Computed values

clean hexagonal La2O3(0001) slab, ordered monolayer of the carboxylic acid C13H26O2 (R-COOH → RCOO* + H*, R = dodecyl, H* on a surface anion) by BEEF-vdW on rev-vdW-DF2 geometries (remark: not checked against measurements; a small difference, which magnifies errors; at one density or more, includes a rearrangement of the surface) → reaction energy per added molecule (on going from 2.99 to 3.74 per nm², negative if favourable) -2.1 eV, reaction energy per added molecule (on going from 3.74 to 4.99 per nm², negative if favourable) 1.1 eV